Compound	Space group	System	Method	Surface energy σ [J m-2]
SrPtSi	#198	(1 1 0) facet	r²SCAN	1.1